{"compound": "TiPd8", "space_group": "#139", "method": "r²SCAN", "remark": "+1.82 eV on another face", "E_ads(O) − E_ads(CO) (r²SCAN) [eV]": 2.64}